With DFT (r2SCAN), we obtain for monoclinic Na2YInO4 (P2/m, #10) a formation energy per atom of -2.44 eV per atom.

With SCAN, we obtain for KNa2BN2 (I4/mmm) (remark: doubtful: it includes the strain energy of another functional's geometry) a formation energy per atom of -0.66 eV per atom.

With mBEEF, we obtain for hexagonal BaPd2Al (P63/mmc, #194) a formation energy per atom of -0.83 eV per atom.

Calculations on LuAlTa2O8 (Imm2) with DFT (PBEsol) yield a formation energy per atom of -3.05 eV per atom.